{"formula": "gas-phase ion-pair dissociation e⁻ + ScCl₃ → ScCl₂⁺ + Cl⁻ + e⁻", "xc": "PBE0-D3(BJ)//ωB97X-D3(BJ)", "remark": "not checked against measurements", "thermochemical threshold energy at 0 K [eV]": 8.69}
{"formula": "an isolated pair of neutral Nb and Mo atoms", "case": "lowest electronic state found, head-on collision, by centre-of-mass energy", "xc": "scalar-relativistic LDA", "remark": "not checked against measurements", "distance of closest approach (at 1000 eV) [Å]": 0.664, "distance of closest approach (at 3000 eV) [Å]": 0.4723}
{"formula": "S substituting for Si at the coincidence interface of B20 CoSi(001) with two sheets of graphene", "case": "0.77 nm² per solute atom, 4:15 coincidence of surface unit cells, 15° in-plane rotation, strain in graphene of 0.8% and -3%", "xc": "RPBE+D4", "remark": "the same calculation in r2SCAN missed its lab check; an idealized interface, with no sites tried inside the graphene; the interface was relaxed in a higher electronic state; the host has moments that may be an artifact", "Rice-Wang change in the work of separation per solute atom (negative if embrittling) (solute on the CoSi fracture surface) [eV]": -0.06}
{"formula": "transition state for formation of SiHCl₂SiCl₃ and SiCl₄ from SiHCl₃ and Si₂Cl₆ by homogeneous vapor-phase silylation", "case": "on the S = 0 spin surface", "xc": "ωB97X-D3(BJ)", "Si-Cl distance (forming bond) [Å]": 2.18, "Si-Cl Mayer bond order (forming bond)": 0.80}
{"formula": "gas-phase electron–CCl₃Br collision process yielding the CCl₂Br⁺ fragment ion, a neutral Cl atom and 2 free electrons", "xc": "r²SCAN-D4//ωB97X-D3(BJ)", "thermochemical threshold energy at 0 K [eV]": 10.66}
{"formula": "one Cr atom on free-standing pristine monolayer 1H-MoS2", "case": "where it lands, in a periodic sheet of 81 atoms", "xc": "HSE06+rVV10 on r²SCAN+rVV10 geometries", "highest filled level relative to the vacuum (on the atom's side) [eV]": -4.35, "lowest empty level relative to the vacuum (on the atom's side) [eV]": -3.94}
{"formula": "wurtzite GaN", "case": "Ga-on-N antisite defect (Ga_N), charge +3, spin 1/2, about Cs symmetry, nucleus: N with 4 Ga at 1.89 to 1.97 Å, 4.21 Å from the atom with the most spin", "xc": "hybrid DFT (HSE06)", "remark": "this charge is never the stable one", "net p spin on the atom (in its PAW sphere) [electrons]": 0.009}
{"formula": "4H-SiC", "sg": "P63mc", "case": "interstitial B, 4H polytype, charge +3, no free-carrier scattering, 1e20 defects/cm³, averaged over directions", "xc": "HSE06 (partly with r²SCAN force constants) + T-matrix and Boltzmann transport", "remark": "the same calculation in r2SCAN missed its lab check on dopants that give free carriers; the defect's scattering is probably a little low; from a small supercell, whose images affect the defect strongly", "lattice thermal conductivity at 300 K (free paths limited by boundaries to 20 nm) [W/(m K)]": 25.5, "lattice thermal conductivity at 300 K (free paths limited by boundaries to 100 nm) [W/(m K)]": 61.8, "lattice thermal conductivity at 300 K (free paths limited by boundaries to 1000 nm) [W/(m K)]": 155}